Simulation summary

The reaction Zn(N2H4)2* + 2 Cl* → Zn vacancy + ZnCl2(N2H4)2(g) at a top Zn atom (originally bonded to 4 Cl) on δ-ZnCl2(100) surface (1.82 nm² slab cell) was studied in rev-vdW-DF2//r²SCAN+rVV10 (remark: not checked against measurements), where its etch product desorption energy equals 2.52 eV.

Within optB88-vdW//rev-vdW-DF2, the reaction Ru(Me-amd)(CO)2* → Ru(CO)2* + Me-amd* on Ru(10-11) (Me-amd: N,N'-dimethylacetamidinate) (remark: the same calculation in rev-vdW-DF2 missed its lab check) is found to have an ETS − EIS, with the adsorbed reactant as initial state of 0.55 eV.